Ru(0001) (clean surface), reaction HfCp(NMe2)3 → C11H22HfN3* + H* (by C-H scission; HfCp(NMe2)3 = (cyclopentadienyl)tris(dimethylamido)hafnium) at a full inhibitor layer of butyl(dimethylamino)dimethylsilane (bound by SiMe2(nBu)(NMe2) → SiC8H20N* + ½ H2; 1.9 per nm²), surface cell area 1.57 nm² / rev-vdW-DF2//r2SCAN+rVV10 (remark: not checked against measurements; a product has no bond to the surface, and might desorb; the inhibitors move aside, over an unknown barrier) / reaction energy (from the separated reactants to the adsorbed products) 0.08 eV
(2×1) oxygen-covered W(110) surface (½ ML in threefold sites), reaction MoO2Cl2 → MoO2Cl* + Cl* at a full inhibitor layer of aniline (bound by aniline → C6H6N* + ½ H2; 3.5 per nm²), less one molecule per cell,, surface cell area 1.70 nm² / rev-vdW-DF2//r2SCAN+rVV10 (remark: not checked against measurements) / reaction energy (from the separated reactants to the adsorbed products) -1.89 eV
pristine TiN(100), reaction [C2H5S]* + Mo(CO)6 → [C2H5S]Mo(CO)5* + CO at a full inhibitor layer of diethyl sulfide (bound by Et2S → C2H5S* + C2H5*; 2.2 per nm²), less one molecule per cell,, surface cell area 1.78 nm² / optB88-vdW//r2SCAN+rVV10 (remark: not checked against measurements) / reaction energy (from the separated reactants to the adsorbed products) -0.62 eV / reaction energy (from the separated reactants to the separated products) -0.57 eV
amorphous SiO2 with 4.1 OH per nm², reaction O-H* + Mo(MeCp)(CO)2(NO) → O-Mo(CO)2(NO)* + MeCpH (Mo(MeCp)(CO)2(NO) = dicarbonyl(methylcyclopentadienyl)(nitrosyl)molybdenum) at a full inhibitor layer of (dimethylamino)trimethylsilane (bound by SiMe3(NMe2) + H* → SiC3H9* + C2H7N; 2.8 per nm²), less one molecule per cell,, 1.45 nm² cell / HSE06-D3(BJ)//r2SCAN+rVV10 (remark: not checked against measurements; one patch of a glass that a learned potential made; the slab has a lower form) / reaction energy (from the separated reactants to the separated products) 0.87 eV
hydroxyl-covered (-111) face of monoclinic-phase HfO<sub>2</sub> with 2.3 singly coordinated and 2.3 bridging OH species per nm², reaction O-H* + HfCp(NMe2)3 → O-Hf(NMe2)3* + CpH (HfCp(NMe2)3 = (cyclopentadienyl)tris(dimethylamido)hafnium), surface cell area 1.31 nm² / optB88-vdW//r2SCAN+rVV10 (remark: not checked against measurements) / reaction energy (from the separated reactants to the separated products) -1.68 eV
Si(100) (2×1) reconstructed surface with every dimer atom capped by one Cl, reaction Cl* + Hf(NEtMe)4 → NEtMe* + HfCl(NEtMe)3 (Hf(NEtMe)4 = tetrakis(ethylmethylamido)hafnium), surface cell area 1.18 nm² / rev-vdW-DF2//r2SCAN+rVV10 (remark: not checked against measurements; the gaseous product is hardly bound there) / reaction energy (from the separated reactants to the adsorbed products) 0.35 eV
a-Al<sub>2</sub>O<sub>3</sub> (7.2 OH/nm²), reaction O-H* + Ru(C6H6)(chd) → O-Ru(C6H6)(chd·H)* (Ru(C6H6)(chd) = (benzene)(1,3-cyclohexadiene)ruthenium), surface cell area 1.11 nm² / HSE06-D3(BJ)//r2SCAN+rVV10 (remark: not checked against measurements; one patch of a glass that a learned potential made; other bonds change too; the slab has a lower form) / reaction energy (from the separated reactants to the adsorbed products, with the surface annealed) -1.10 eV
F/NH-terminated amorphous Si<sub>3</sub>N<sub>4</sub> (4.3 F nm⁻², 4.3 NH nm⁻²), reaction N-H* + RuCp2 → N-Ru(C5H5)* + CpH (RuCp2 = bis(cyclopentadienyl)ruthenium), surface cell area 1.16 nm² / r2SCAN+rVV10 (remark: not checked against measurements; its edge-sharing tetrahedra may be unusually reactive; one patch of a glass that a learned potential made; the slab has a lower form) / reaction energy (from the separated reactants to the adsorbed products) 0.73 eV / reaction energy (from the separated reactants to the separated products) 2.58 eV / desorption energy of the gaseous product 1.85 eV
Cu(111) (clean surface), reaction [C6H6N]* + Si(NCO)4 → NCO* + [C6H6N]Si(NCO)3 at a full inhibitor layer of aniline (bound by aniline → C6H6N* + ½ H2; 5.4 per nm²), less one molecule per cell,, surface cell area 1.48 nm² / optB88-vdW//r2SCAN+rVV10 (remark: not checked against measurements) / reaction energy (from the separated reactants to the adsorbed products) -0.84 eV / reaction energy (from the separated reactants to the separated products) -0.05 eV
amorphous MoO<sub>3</sub> slab with a surface OH density of 4.1 per nm², modeling the native oxide on molybdenum, reaction O-[C3H9Si]* + MoCl5 → O-MoCl4* + [C3H9Si]Cl at a full inhibitor layer of (dimethylamino)trimethylsilane (bound by SiMe3(NMe2) + H* → SiC3H9* + C2H7N; 2.7 per nm²), less one molecule per cell,, surface cell area 1.46 nm² / HSE06-D3(BJ)//r2SCAN+rVV10 (remark: not checked against measurements; a product has no bond to the surface, and might desorb; a surface atom is drawn up, over an unknown barrier; its electronic state is in doubt; may be too low, as electrons probably enter the slab's coarsely sampled conduction band; one patch of a glass that a learned potential made; other bonds change too) / reaction energy (from the separated reactants to the adsorbed products) -0.33 eV / reaction energy (from the separated reactants to the separated products) 0.37 eV
amorphous WO<sub>3</sub> with 4.1 × 10¹⁴ OH/cm² (model of W native oxide), reaction O-H* + Mo(MeCp)(CO)2(NO) → O-Mo(CO)2(NO)* + MeCpH (Mo(MeCp)(CO)2(NO) = dicarbonyl(methylcyclopentadienyl)(nitrosyl)molybdenum), surface cell area 1.46 nm² / HSE06-D3(BJ)//r2SCAN+rVV10 (remark: not checked against measurements; one patch of a glass that a learned potential made) / reaction energy (from the separated reactants to the adsorbed products) -0.70 eV / reaction energy (from the separated reactants to the separated products) -0.07 eV / desorption energy of the gaseous product 0.63 eV
Mo(110) (clean surface), reaction MoO2Cl2 → MoO2Cl* + Cl* at a full inhibitor layer of iodoethane (bound by EtI → C2H5* + I*; 2.6 per nm²), surface cell area 1.54 nm² / rev-vdW-DF2//r2SCAN+rVV10 (remark: not checked against measurements; the inhibitors move aside, over an unknown barrier) / reaction energy (from the separated reactants to the adsorbed products) -2.98 eV
(2×1)-reconstructed Si<sub>0.5</sub>Ge<sub>0.5</sub>(100) with each dimer atom capped by one H, reaction Ge-H* + MoOCl4 → Ge-MoOCl3* + HCl, surface cell area 1.22 nm² / rev-vdW-DF2//r2SCAN+rVV10 (remark: not checked against measurements; one random arrangement of the alloy) / reaction energy (from the separated reactants to the adsorbed products) -0.58 eV / reaction energy (from the separated reactants to the separated products) -0.39 eV / desorption energy of the gaseous product 0.19 eV